First-principles data

compound & space group & functional & remark & ΔE$_{f}$ [eV/atom] \\
\hline
Cd$_{2}$Be$_{3}$STe$_{4}$ & R3m & r2SCAN+rVV10 & doubtful: it includes the strain energy of another functional's geometry & -0.5 \\
BiAs$_{3}$S$_{6}$ & Pmc2$_{1}$ & r2SCAN+D3(BJ) & - & -0.2 \\
W$_{5}$Cu & Cmmm & TPSS & doubtful: it includes the strain energy of another functional's geometry & 0.3 \\
Ca$_{2}$Pd$_{3}$Ag & R$\bar{3}$m & GGA-PBEsol & - & -0.6 \\
W$_{4}$NbMo$_{3}$ & Cm & SevenNet-l3i5 (machine-learned potential) & - & -0.1 \\
CsSrIrH$_{6}$ & F$\bar{4}$3m & HSE06 & doubtful: it includes the strain energy of another functional's geometry & -0.5 \\
NbRhCu & I4mm & AM05 & doubtful: it includes the strain energy of another functional's geometry & -0.2 \\
Sr$_{2}$TiSnO$_{6}$ & I4/m & r²SCAN & - & -3.0 \\